Computed values

Mg₄SSe₃ (space group P3m1)
functional: PET-OMat-S (machine-learned potential)
volume per atom: 25.9 Å3/atom

Pd₁₂AuIn₃ (space group P4/mmm)
functional: PBEsol
volume per atom: 15.5 Å3/atom